First-principles data

At the hybrid DFT (HSE06) level, LaSb2O5N (Cm) shows a formation energy of -1.7 eV per atom.

According to r2SCAN+D4, Pt2COCl4 (P-1) has a formation energy of -0.6 eV per atom.

According to r2SCAN+U, FeAl3O6 (R-3) has a formation energy of -2.9 eV per atom.

At the DFT (r2SCAN) level, Sr3Ag2AuBi3 (P63/mmc) shows a formation energy of -0.8 eV per atom.

According to DFT (r2SCAN), potassium barium phosphate (Pnma) has a formation energy of -2.9 eV per atom.

At the DFT (r2SCAN) level, Ni4Be2GaSi (P4/mmm) shows a formation energy of -0.4 eV per atom.

According to r2SCAN+rVV10, CaMn2Bi2 (P-3m1) has a formation energy of -0.4 eV per atom.

According to DFT (PBE), LaCo4B4 (P42/n) has a formation energy of -0.4 eV per atom.

According to DFT (r2SCAN), K3Sc(O2)3 (R-3c) has a formation energy of -1.6 eV per atom.

At the DFT (PBE) level, Co3GaSnS2 (R-3m) shows a formation energy of -0.4 eV per atom.

At the DFT (r2SCAN) level, K2CoS3 (C2/m) shows a formation energy of -0.9 eV per atom.

According to DFT (r2SCAN), BaLaScTcO6 (R3) has a formation energy of -3.1 eV per atom.